First-principles data

Compound	Symmetry	Case	Theory	Remark	Activation energy of diffusion at a fixed vacancy concentration [eV]
MoN	Pnma	magnesium diffusing by the vacancy mechanism, replacing molybdenum, paired with a molybdenum vacancy, with b < c < a	optB86b-vdW on r²SCAN geometries	the same calculation in r2SCAN missed its lab check; the perfect host can distort, which makes this less sure; a structure wasn't relaxed in its final electronic state	2.79